First-principles data

crystal	space group	system	method	remark	result
trigonal ZrTe₂	P3̄m1, #164	-	PW91	-	density of states within about 0.2 eV of the Fermi level 0.328 states/eV per atom; mean Fermi velocity 5.476 10⁵ m/s
(100) tetragonal Ni₂HfSi₂ surface	I4/mmm, #139	5.6 Å slab	r²SCAN	-	density of states within about 0.2 eV of the Fermi level 0.680 states/eV per atom
MoWGe₂	-	(101̄0) slab, approx. thickness 8 Å, P instead of the outermost Ge	r²SCAN	-	density of states within about 0.2 eV of the Fermi level 0.794 states/eV per atom
(112̄0) rhombohedral WTiCP surface	R3m, #160	9.4 Å slab	r²SCAN	-	density of states within about 0.2 eV of the Fermi level 0.465 states/eV per atom
orthorhombic VTa₂	Fmmm, #69	-	GGA-PBEsol	-	density of states within about 0.2 eV of the Fermi level 1.456 states/eV per atom; mean Fermi velocity 4.009 10⁵ m/s
In	-	(001) slab, approx. thickness 12 Å, Ag instead of the outermost In	GGA-PBEsol	doubtful	density of states within about 0.2 eV of the Fermi level 0.318 states/eV per atom
vacancy-ordered double perovskite Cs2WCl6	Fm-3m	(111) surface, 6.1 Å film	r²SCAN	doubtful: the average over energy may be far from the value at the Fermi level itself, and can even change the other way	density of states within about 0.2 eV of the Fermi level 1.566 states/eV per atom
osbornite (TiN)	-	(001) surface plane, 10.6 Å slab	rev-vdW-DF2	-	density of states within about 0.2 eV of the Fermi level 0.427 states/eV per atom
monoclinic CuCo	C2/m, #12	-	GGA-PBE	-	density of states within about 0.2 eV of the Fermi level 0.948 states/eV per atom; spin polarisation near the Fermi level -63.48 %; largest spin moment on one atom 1.690 μB
(112̄0) rhombohedral V₂CSi surface	R3̄m, #166	5.7 Å slab	GGA-PBE	-	density of states within about 0.2 eV of the Fermi level 0.820 states/eV per atom
orthorhombic WNb₂CN₂	Amm2, #38	-	GGA-PBE	-	density of states within about 0.2 eV of the Fermi level 0.176 states/eV per atom
(100) MnP-type NiGe surface	-	5.3 Å slab	GGA-PBEsol	doubtful	density of states within about 0.2 eV of the Fermi level 0.526 states/eV per atom
(110) CsCl-type HgLa surface	Pm3̄m, #221	13.8 Å slab	DFT-LDA	-	density of states within about 0.2 eV of the Fermi level 1.250 states/eV per atom
(110) tetragonal ZrNbCN surface	P4/mmm, #123	6.7 Å slab	r²SCAN	-	density of states within about 0.2 eV of the Fermi level 0.414 states/eV per atom
Cu2Al3	P-3m1	-	revPBE	-	density of states within about 0.2 eV of the Fermi level 0.276 states/eV per atom
ZrTi2FeNi2	P21/m	(010) surface, 4.1 Å film	GGA-PBE	doubtful	density of states within about 0.2 eV of the Fermi level 1.073 states/eV per atom